{"formula": "ScSb3Se4Te2", "sg": "Cm", "xc": "HSE06+D3", "shortest Se–X distance (X in the first shell) [Å]": 2.640, "longest Se bond length in the first coordination shell [Å]": 3.277}
{"formula": "CdZn4Se3Te2", "sg": "Cm", "xc": "HSE06", "shortest Se–X distance (X in the first shell) [Å]": 2.480, "longest Se bond length in the first coordination shell [Å]": 2.641}
{"formula": "Bi3SbSe2Te4", "sg": "Pm", "xc": "HSE06+D3", "shortest Se–X distance (X in the first shell) [Å]": 3.018, "longest Se bond length in the first coordination shell [Å]": 3.110}
{"formula": "TeSe3O8", "sg": "Pm", "xc": "r²SCAN+D3(BJ)", "shortest Se–X distance (X in the first shell) [Å]": 1.629, "longest Se bond length in the first coordination shell [Å]": 1.821}
{"formula": "In3GaSe3S", "sg": "Cm", "xc": "HSE06+D3", "shortest Se–X distance (X in the first shell) [Å]": 2.459, "longest Se bond length in the first coordination shell [Å]": 2.648}
{"formula": "K2Se5", "sg": "C2/m", "xc": "HSE06", "shortest Se–X distance (X in the first shell) [Å]": 2.351, "longest Se bond length in the first coordination shell [Å]": 2.664}
{"formula": "ZrTi2Se6", "sg": "C2/m", "xc": "r²SCAN+D3(BJ)", "shortest Se–X distance (X in the first shell) [Å]": 2.530, "longest Se bond length in the first coordination shell [Å]": 2.674}
{"formula": "Pb2Sn6Se7S", "sg": "Cm", "xc": "r²SCAN+rVV10", "shortest Se–X distance (X in the first shell) [Å]": 2.679, "longest Se bond length in the first coordination shell [Å]": 3.199}
{"formula": "ZrMo2Se4Te2", "sg": "Cm", "xc": "r²SCAN+rVV10", "shortest Se–X distance (X in the first shell) [Å]": 2.499, "longest Se bond length in the first coordination shell [Å]": 2.708}
{"formula": "Cu2ZnSnSe2Te2", "sg": "C2", "xc": "r2SCAN", "shortest Se–X distance (X in the first shell) [Å]": 2.419, "longest Se bond length in the first coordination shell [Å]": 2.611}
{"formula": "Hf2VSe4Te2", "sg": "C2/m", "xc": "r²SCAN+D3(BJ)", "shortest Se–X distance (X in the first shell) [Å]": 2.570, "longest Se bond length in the first coordination shell [Å]": 2.603}
{"formula": "Ag2SiSe3", "sg": "Cc", "xc": "PBEsol", "shortest Se–X distance (X in the first shell) [Å]": 2.244, "longest Se bond length in the first coordination shell [Å]": 2.690}
{"formula": "SbSe2", "sg": "C2/m", "xc": "HSE06+D3", "shortest Se–X distance (X in the first shell) [Å]": 2.352}
{"formula": "AgZnGaSe3", "sg": "Cm", "xc": "HSE06", "shortest Se–X distance (X in the first shell) [Å]": 2.363, "longest Se bond length in the first coordination shell [Å]": 2.660}
{"formula": "Mo3S2Se4", "sg": "Cm", "xc": "r²SCAN+D3(BJ)", "shortest Se–X distance (X in the first shell) [Å]": 2.518, "longest Se bond length in the first coordination shell [Å]": 2.533}
{"formula": "Zn4TeSSe2", "sg": "Cm", "xc": "r2SCAN", "shortest Se–X distance (X in the first shell) [Å]": 2.424, "longest Se bond length in the first coordination shell [Å]": 2.500}
{"formula": "BaNa2GeSSe3", "sg": "Cm", "xc": "HSE06", "shortest Se–X distance (X in the first shell) [Å]": 2.356, "longest Se bond length in the first coordination shell [Å]": 2.366}
{"formula": "Pb2MgCdSn2Se6", "sg": "C2", "xc": "HSE06", "shortest Se–X distance (X in the first shell) [Å]": 2.759, "longest Se bond length in the first coordination shell [Å]": 3.186}
{"formula": "Cu2SiSe3", "sg": "Cc", "xc": "r2SCAN", "shortest Se–X distance (X in the first shell) [Å]": 2.259, "longest Se bond length in the first coordination shell [Å]": 2.461}
{"formula": "ZnV2Se4", "sg": "C2/m", "xc": "r2SCAN", "shortest Se–X distance (X in the first shell) [Å]": 2.446, "longest Se bond length in the first coordination shell [Å]": 2.770}
{"formula": "BaCa4Te3Se2", "sg": "Cm", "xc": "HSE06", "shortest Se–X distance (X in the first shell) [Å]": 2.997, "longest Se bond length in the first coordination shell [Å]": 3.232}
{"formula": "ordered GeSe0.75Te0.25", "sg": "Pm", "xc": "r²SCAN+rVV10", "shortest Se–X distance (X in the first shell) [Å]": 2.537, "longest Se bond length in the first coordination shell [Å]": 2.585}
{"formula": "Y7In2Se3", "sg": "C2/m", "xc": "r2SCAN", "shortest Se–X distance (X in the first shell) [Å]": 2.807, "longest Se bond length in the first coordination shell [Å]": 2.919}